Calculated properties

Within PBEsol, orthorhombic MoTi4Si3 (Cmmm, No. 65) (under 8 GPa pressure) is found to have a DOS near E_F (about ±0.2 eV) of 0.854 states/eV per atom. Within r2SCAN+D3(BJ), triclinic C10H6N2O4 (P-1, No. 2) (under 1.5 GPa pressure) is found to have an a of 6.767 Å, a unit-cell edge length b of 7.304 Å, a unit-cell parameter c of 8.972 Å, a volumetric mass density of 1.821 g/cm3, a mean nearest-neighbour (NN) spacing of 1.175 Å and a shortest N–X distance (X in the first shell) of 1.222 Å.